{"compound": "reaction Ru(C6H6)(chd)* → Ru(chd)* + C6H6* on Ru(10-15) precovered with 1.2 chd per nm²", "system": "1.69 nm² cell, chd: 1,3-cyclohexadiene", "method": "optB88-vdW//rev-vdW-DF2", "remark": "the same calculation in rev-vdW-DF2 missed its lab check on clean surfaces' barriers; DFT didn't follow the whole path", "ETS − E(gas-phase reactant) [eV]": -2.90}